Calculated properties

Within RPBE on r2SCAN geometries, one impact of a neutral 25 eV Ar atom on bare Al(100) (incident along the normal, on a line that passes 1.06 Å from Al at the top and 1.96 Å from Al at the top, slab at 0 K) (remark: not checked against measurements; one trajectory, not a mean) is found to have a post-impact energy of the relaxed slab and all species leaving it, kinetic energy excluded, with respect to the original slab and the isolated projectile of 1.37 eV. Within binary-encounter-Bethe (BEB) theory on G0W0 levels//ωB97X-D3(BJ), gaseous BEt2 (name: diethylboron) (remark: not checked against measurements) is found to have a total ionization cross section at an incident electron energy of 8 eV of 0.106 Å², a total ionization cross section at an incident electron energy of 10 eV of 0.430 Å², a total ionization cross section at an incident electron energy of 12 eV of 0.780 Å², a total ionization cross section at an incident electron energy of 15 eV of 2.15 Å², a total ionization cross section at an incident electron energy of 20 eV of 5.54 Å² and a total ionization cross section at an incident electron energy of 30 eV of 10.3 Å². Within a mean-field microkinetic model on rev-vdW-DF2 (worse than guessing on published processes), thermal ALD of Ir on Ir(100) from Ir(C2H4)2(acac), then H2 (doses: 10 Pa for 2 s then 100 Pa for 10 s, with 5 s purges, acac: acetylacetonate) (remark: this model missed its lab check; depends on steps whose barriers are unknown; the precursor already loosens a ligand as it lands; the model has no sink for the precursor's carbon, so any that stays limits growth; self-limited growth) is found to have a net growth per cycle (GPC) of Ir at 200 °C of 0.50 atoms/nm², a net growth per cycle (GPC) of Ir at 300 °C of 0.36 atoms/nm² and a net growth per cycle (GPC) of Ir at 400 °C of 0.60 atoms/nm². Within DFT-PBEsol, the N-terminated rock-salt TaN(111) / Si-terminated fluorite CoSi2(111) junction (lower crystal first, 13:9 ratio of surface cells, max. strain 0.3%, 14° between close-packed directions of adjacent crystals) (remark: the same calculation in r2SCAN missed its lab check; an idealized interface; a layer is distorted or partly rebuilt; this functional has a lower form; counted to the lower form of the bare face) is found to have a CoSi2-on-TaN work of adhesion of 0.92 J/m^2.